Task: estimate the PBEsol+DMFT result for CoAu3Al4 [P-3m1] (at the lattice parameters of CoAu3Sn4).
Answer: maximum dynamically screened moment of a d shell in the paramagnetic state 0.251 Bohr magnetons, largest instantaneous d-shell magnetic moment 1.399 Bohr magnetons and mass enhancement m*/m 1.187

Task: estimate the PBEsol+DMFT result for V2InGe [P4/mmm].
Answer: maximum dynamically screened moment of a d shell in the paramagnetic state 0.360 Bohr magnetons, largest instantaneous d-shell magnetic moment 1.953 Bohr magnetons and mass enhancement m*/m 1.368

Q: What does PBEsol+DMFT give for Ba3Nb2ZrO9 [P-3m1]?
A: The maximum dynamically screened moment of a d shell in the paramagnetic state is 0.258 Bohr magnetons, the largest instantaneous d-shell magnetic moment is 1.477 Bohr magnetons and the mass enhancement m*/m is 1.264.

Q: What does PBEsol+DMFT give for BaPdAs [P-6m2]?
A: The maximum dynamically screened moment of a d shell in the paramagnetic state is 0.027 Bohr magnetons, the largest instantaneous d-shell magnetic moment is 0.646 Bohr magnetons and the mass enhancement m*/m is 1.017.

Task: estimate the PBEsol+DMFT result for TiSeTe [P2_1/m].
Answer: maximum dynamically screened moment of a d shell in the paramagnetic state 0.092 Bohr magnetons, largest instantaneous d-shell magnetic moment 1.509 Bohr magnetons and mass enhancement m*/m 1.128

Task: estimate the PBEsol+DMFT result for Fe2Pd [P-3m1].
Answer: maximum dynamically screened moment of a d shell in the paramagnetic state 2.692 Bohr magnetons and largest instantaneous d-shell magnetic moment 2.848 Bohr magnetons

Q: What does PBEsol+DMFT give for Co5Ge3 [Cmmm] (biaxially strained by +2.4% in the (010) plane)?
A: The maximum dynamically screened moment of a d shell in the paramagnetic state is 0.455 Bohr magnetons, the largest instantaneous d-shell magnetic moment is 1.454 Bohr magnetons and the mass enhancement m*/m is 1.668.

Task: estimate the PBEsol+DMFT result for Rh3Au5 [I-4m2].
Answer: maximum dynamically screened moment of a d shell in the paramagnetic state 0.283 Bohr magnetons, largest instantaneous d-shell magnetic moment 1.269 Bohr magnetons and mass enhancement m*/m 1.296